{"formula": "Zn_Hf point defect close to the interface of amorphous HfO2 on amorphous In3GaZn2O8", "case": "1.7 Å deep in the a-HfO2 layer measured from interface 2, bonded to 6 O", "xc": "TASK", "remark": "one site in one model; involves a charge at which the stack's own anions bond to each other; not converged with the cell's size; the same calculation in HSE06 missed its lab check", "Fermi level above the amorphous In3GaZn2O8 VBM at which charge states +2 and 0 have equal formation energy [eV]": 0.27, "Fermi level above the amorphous In3GaZn2O8 VBM at which charge states 0 and -2 have equal formation energy [eV]": 0.49}
{"formula": "C_O with added H near the a-Al2O3/a-In3GaZn2O8 interface", "case": "a-Al2O3 side of interface 1, d = 0.3 Å", "xc": "HISS", "remark": "one site in one model; one charge is only metastable; the passivant doesn't stay bonded at the defect; includes a wider rearrangement of the stack; an unsure charge correction; the same calculation in HSE06 missed its lab check", "Fermi level above the amorphous In3GaZn2O8 VBM at which charge states +5 and +4 have equal formation energy [eV]": 4.91}